Simulation summary

iridium (Ir) [Fm-3m], [010]-oriented step edge on the (100) face, unreconstructed, one layer high, from the vicinal (501) surface with terraces 9.6 Å wide / LDA on rescaled PBEsol geometries (remark: such dipoles came out smaller than the few measured ones) / step dipole moment per period (positive if it lowers the work function) 0.258 D